[HSE06 hybrid DFT] β-Si3N4, Hf-on-Si substitution (Hf_{Si}), spin magnetic moments of 1 and 0 μB in charge states -1 and -2, respectively (remark: such values missed their lab check): emission width at 0 K (hole capture at charge -2) = 0.75 eV
[r2SCAN meta-GGA] monoclinic HfO2 (P21/c, #14), Nb-vacancy pair (Nb_{Hf}–V_{O}), 3-fold Hf-coordinated O site, mean distance 2.08 Å, total magnetic moment 1 μB for q = -2 and 2 μB for q = -3, metastable configuration for q = -2 (remark: the spin is unsure; the host also self-traps holes; such values missed their lab check): emission width at 0 K (hole capture at charge -3) = 0.40 eV
[DD-r2SCAN] 4H-SiC (P63mc, #186), vacancy-vacancy pair (V_{C}–V_{C}), on two quasi-cubic C lattice sites, total spin moment 0 μB in the 0 charge state and 1 μB in the -1 charge state (remark: such values missed their lab check): emission width at 0 K (electron capture at charge 0) = 0.34 eV, emission width at 0 K (hole capture at charge -1) = 0.37 eV
[DD-r2SCAN] wurtzite GaN (P63mc), Ga on N's site, net spin 3 μB at charge +1 and 2 μB at charge 0 (remark: such values missed their lab check): emission width at 0 K (electron capture at charge +1) = 0.41 eV, emission width at 0 K (hole capture at charge 0) = 0.39 eV